First-principles data

tetragonal Ni5CuGa4 [P4/mmm], -0.8% equibiaxial strain in (001); r2SCAN meta-GGA; strain normal to the (001) plane: 1.338 %
rhombohedral Al6Si5 [R-3c], under uniaxial strain of +1% in the [0001] direction; r2SCAN meta-GGA; volume: 19.3 Å³/atom
trigonal In2Al4As5Bi [P3m1]; MACE-MPA-0 (machine-learned potential); volume: 26.9 Å³/atom
YPt2Ge2 [I4/mmm]; vdW-DF-cx; density of states within about 0.2 eV of the Fermi level: 0.535 states/eV per atom
Ca2Rh3Zn [R-3m]; SevenNet-0 (machine-learned potential); energy of formation: -0.51 eV/atom
cubic Pd3Mg7 [Im-3m]; r2SCAN meta-GGA; energy of formation: -0.41 eV/atom
orthorhombic Sr3PbH2 [Cmcm]; r2SCAN meta-GGA; theoretical smallest direct gap: 0.399 eV
tetragonal IrMn [P4/mmm], +3.6% shear deformation between [110] and [001]; HSE06 hybrid DFT; theoretical band gap: 0.00 eV